DFT results

The (100) face of TiCo (Pnma) (d_slab = 5.2 Å) was studied in HSE, where its DOS near EF (about ±0.2 eV) equals 0.277 states/eV per atom.
The (110) surface of PdAl (P213) (3.4 Å film) was studied in optB88-vdW (remark: doubtful), where its DOS near EF (about ±0.2 eV) equals 0.587 states/eV per atom.
A Zr atom occupying a vanadium lattice site in Ta2V3Mo (R-3m) (site fraction 1/12) was studied in r²SCAN+rVV10, where its ΔE_sub equals 1.72 eV.
A Hf atom occupying a Mo lattice site in Ti2Mo2Rh (I4/mmm) (site fraction 1/10) was studied in HSE, where its DOS near EF (about ±0.4 eV) equals 0.387 states/eV per atom.
Within DFT-LDA, the (100) surface of MgHg4SeTe4 (Imm2) (9.1 Å film) is found to have an E_vac − E_VBM of 5.24 eV.
Within r²SCAN, the (10-10) surface of Ga3Bi (P63/mmc) (17.1 Å film) (remark: doubtful: it includes the strain energy of another functional's geometry) is found to have a surface energy γ of 0.28 J m⁻².
Within GGA-PBEsol, a (100)-cut slab of Na2Tl3Br5 (thickness ≈ 13 Å, indices referred to the ordered cell, In substituted for the outermost Tl) is found to have an E_vac − E_VBM of 5.84 eV.
SrCa5Ga4P8 (C2) was studied in MACE-MPA-0+D3(BJ) (machine-learned potential), where its V/N equals 22.1 Å^3/atom.
NbIr2Cu (I4/mmm) was studied in GGA-PBEsol, where its bulk modulus B equals 282 GPa.
Heusler NbCo2Al (Fm-3m) was studied in optPBE-vdW (remark: doubtful: the average over energy may be far from the value at the Fermi level itself, and can even change the other way), where its spin polarization near the Fermi level equals 21.31 %.
A Hg atom occupying an In lattice site in BaAuZnIn (R3m) (site fraction 1/8) was studied in HSE, where its DOS near EF (about ±0.4 eV) equals 0.542 states/eV per atom.
Pt substituting for Ir in TaMnIr2 (P4/mmm) (1 in 16) was studied in r²SCAN, where its DOS near EF (about ±0.4 eV) equals 0.563 states/eV per atom, its spin polarization near the Fermi level equals -25.78 %, its total spin moment per cell equals 28.88 μB and its largest atomic spin magnetic moment equals 3.705 μB.
Within r²SCAN+rVV10, a neutral vacant Cl site in TcF2Cl2 (Cmmm) (supercell of 30 atoms) is found to have a DOS near EF (about ±0.4 eV) of 0.762 states/eV per atom.
A (110)-cut slab of Zr4NbPd3 (roughly 7 Å in thickness, outermost Pd sites occupied by Pt) was studied in GGA-PBEsol, where its ⟨dNN⟩ equals 2.793 Å, its distance between the outermost atomic planes equals 4.911 Å and its first-neighbor distance from a substitutional site to the film's host atoms equals 2.705 Å.
Ir substituting for Co in Mn3Co (Pm-3m) (1 in 8) was studied in r²SCAN (remark: doubtful: it includes the strain energy of another functional's geometry), where its ΔE_sub equals -0.43 eV.
Bi2VSbO8 (I-4) was studied in TPSS (remark: doubtful: it includes the strain energy of another functional's geometry), where its ΔHf equals -1.62 eV per atom.
A neutral Rh vacancy in Ca2RhAgN (P4/mmm) (30-atom cell) was studied in HSE, where its DOS near EF (about ±0.4 eV) equals 0.297 states/eV per atom.
Within PET-MAD-S 1.6 (machine-learned potential), Au5Ga2Sn2 (P-1) is found to have a ΔHf of -0.13 eV per atom.
Within PBEsol+SOC, a neutral Ca self-interstitial in RbCaVCl6 (P312) (supercell of 27 atoms) (remark: doubtful) is found to have a calculated widest band gap in the vicinity of the Fermi level of 2.440 eV.
Neutral Rh on the Cu site in CuRhF6 (R-3) (32 atoms per supercell, pure elements as reference) was studied in GGA-PBEsol, where its formation energy E_f equals -0.03 eV.
Within GGA-PBEsol, a neutral He interstitial in AlB2-type YbB2 (supercell of 54 atoms) (remark: doubtful: the average over energy may be far from the value at the Fermi level itself, and can even change the other way) is found to have a DOS near EF (about ±0.4 eV) of 2.712 states/eV per atom.
A N atom occupying a C lattice site (site 2 of 7) in TaSi6C7 (R3m) (4.76% N-doped) was studied in r²SCAN (remark: doubtful: the average over energy may be far from the value at the Fermi level itself, and can even change the other way), where its DOS near EF (about ±0.4 eV) equals 0.125 states/eV per atom.
Within HSE12s, a neutral In self-interstitial in InBi4Se7 (P-3m1) (supercell of 36 atoms) is found to have a DOS near EF (about ±0.4 eV) of 0.238 states/eV per atom.
Within GGA-PBEsol, the (110) face of V4Fe5Ga (P4/mmm) (d_slab = 4.0 Å) (remark: doubtful) is found to have a ⟨dNN⟩ of 2.296 Å, a height difference between the highest and lowest nuclei in the film of 2.857 Å and a shortest interatomic contact of 2.249 Å.